| crystal | space group | system | method | donor level (0/1+) above Ev [eV] | donor level (0/1+) below Ec [eV] |
|---|---|---|---|---|---|
| Ta2Pd3Se8 | Pbam, No. 55 | tungsten-on-tantalum substitution | HSE06 hybrid DFT | 0.91 | 0.33 |